1. Sr5Ti2N6 (space group C2/c, monoclinic), Tm incorporated on the Sr sublattice, Wyckoff position 8f (0.16, 0.38, 0.72): r2SCAN with HSE06 band edges (remark: further charges may be stable; 4f levels left out) trap level E_t − E_v (0/1+) 2.22 eV, trap depth E_c − E_t (0/1+) 0.37 eV
2. Hg3CdS4 (space group I-42m, tetragonal), electron self-trapping: r2SCAN+rVV10 (remark: no self-trapped carrier was found) E_trap 0.00 eV
3. anti-Ruddlesden-Popper Ca4Sb2O (space group I4/mmm), (101) surface, ending in half a plane of CaO over Ca: r2SCAN+rVV10 filled surface-state level above E_v 0.13 eV, mean in-plane tensile surface stress -0.1 N/m
4. MgHgSe2(11-20) slab (space group R3m, rhombohedral), MgHgSe2-terminated, with MgHgSe2 beneath: r2SCAN+rVV10 mean in-plane tensile surface stress 0.3 N/m
5. K2HfH6 (space group P-62m, hexagonal), Tb incorporated on the K sublattice: HSE06 (remark: 4f levels left out) trap level E_t − E_v (1+/2+) 3.53 eV, trap depth E_c − E_t (1+/2+) 1.36 eV, trap level E_t − E_v (0/1+) 4.05 eV, trap depth E_c − E_t (0/1+) 0.84 eV, trap level E_t − E_v (1−/0) 4.63 eV, trap depth E_c − E_t (1−/0) 0.25 eV
6. LiCaSi2(100) slab (space group Pnma, orthorhombic), terminated by 2 Li, with Ca beneath: r2SCAN work function φ 2.89 eV
7. β-Ga2O3 (space group C2/m), Zn on Ga's site: HSE06 trap level E_t − E_v (0/1+) 0.67 eV, trap depth E_c − E_t (0/1+) 3.51 eV, trap level E_t − E_v (1−/0) 0.98 eV, trap depth E_c − E_t (1−/0) 3.21 eV; vs measured: Ga2O3 (β, C2/m): defect level above the valence band 0.79 eV (film, for Zn, deep acceptor, Zn on Ga site, Mg-Zn co-doped, optical absorption)
8. ordered zinc blende InGaAs2 (space group P-4m2, tetragonal), Ta diffusing interstitially, q=+2, unpaired electrons: 1: r2SCAN (remark: The search reached its limit of time before it had tried every likely hop, so a lower path is likelier than usual) migration barrier in the (0 0 1) plane 1.14 eV, upper-bound migration barrier for 3D percolation 1.23 eV
9. La4NS3Cl3 (space group P6_3mc, hexagonal), neutral Cl monovacancy, Cl-rich growth conditions: r2SCAN E_f (unrelaxed) 4.47 eV, change in net magnetic moment 1 μ_B
10. IrF4 (space group P2_1/c, monoclinic): HSE06 calculated band gap energy E_g of the free-standing monolayer 2.02 eV
11. Li3BS3 (space group Pnma, orthorhombic), Li self-interstitial, at the allowed chemical potentials that minimize its formation energy: r2SCAN with HSE06 band edges (remark: further charges may be stable) formation energy (E_F = E_g/2) 0.97 eV
12. Sr4SeS3 (space group C2/m, monoclinic), self-trapped hole (STH): r2SCAN+rVV10 (remark: no self-trapped carrier was found) E_trap 0.00 eV
13. wurtzite-stannite Cu2CdGeS4 (space group Pmn2_1, orthorhombic), Cu-on-Cd antisite, at the allowed chemical potentials that minimize its formation energy: r2SCAN with HSE06 band edges formation energy (E_F = E_g/2) 0.17 eV
14. Cd2B2O5 (space group P-1, triclinic), N incorporated on the O sublattice, 2i site at (0.48, 0.15, 0.7), under the growth conditions most favorable for the defect: r2SCAN with HSE06 band edges formation energy E_f of the defect with charge +1 for a Fermi level at the top of the valence band 2.25 eV, formation energy E_f of the defect with charge 0 for a Fermi level at the top of the valence band 2.81 eV, formation energy E_f of the defect with charge -1 for a Fermi level at the top of the valence band 5.14 eV
15. DyPdIn(10-10) slab (space group P-62m, hexagonal), DyPdIn-terminated, with In beneath: r2SCAN work function φ 3.81 eV
16. MgAg2In (space group Fm-3m, cubic), dilute Al dopant: r2SCAN (remark: it replaces In) enthalpy of solution at saturation -0.02 eV, misfit volume ΔV -7.2 Å³ per solute atom